Computed values

| formula | space group | system | functional | remark | result |
|---|---|---|---|---|---|
| ordered Mg0.5Hg0.5GeAs2 | I-4, no. 82 | - | HSE06 | - | formation energy -0.20 eV/atom |
| CdGaGeInN4 | I-4, no. 82 | -3% axial strain along [100] at fixed cross-section | LAK | - | mean electron effective mass 0.15 m_e |
| BaBiCsHg | F-43m, no. 216 | with the lattice vectors of RbBaHgBi | WC | - | mean electron effective mass 0.14 m_e |
| Al3O14Si2Sr3V | P321, no. 150 | - | CHGNet 0.3.0+D3(BJ) (machine-learned potential) | - | shear modulus (Hill average) 40.19 GPa; Young's modulus (Hill average) 106.0 GPa; elastic constant C11 135.1 GPa; elastic constant C12 67.03 GPa; elastic constant C13 75.45 GPa; elastic constant C33 188.8 GPa |
| CrSeBr | C2/m | - | PBEsol+DMFT | - | theoretical band gap 1.25 eV |
| AgCuO4Sc2 | P-6m2, no. 187 | - | evGW0@r2SCAN | - | theoretical band gap 3.18 eV |
| Ag2CuMn3 | Pm, no. 6 | - | PET-OMat-S (machine-learned potential) | doubtful; without LO-TO splitting | highest zone-center phonon frequency 217 cm-1 |
| AgMgSe4Zn2 | Ama2, no. 40 | - | r2SCAN+SOC | - | density of states within about 0.4 eV of the Fermi level 0.385 states/eV per atom |
| CdPb3Se4 | Amm2, no. 38 | - | HSE06 | doubtful: it includes the strain energy of another functional's geometry | formation energy -0.53 eV/atom |
| As2PtRb4 | R-3m, no. 166 | at a pressure of 1.5 GPa | vdW-DF3-opt2 | - | density of states within about 0.2 eV of the Fermi level 0.887 states/eV per atom |
| MnN2Si | R-3m, no. 166 | with the lattice vectors of MnCN2 | r2SCAN | - | density of states within about 0.4 eV of the Fermi level 0.249 states/eV per atom; largest spin moment on one atom 3.617 μB |
| tetragonal CaO4W | - | - | PBEsol | - | mean electron effective mass 3.43 m_e |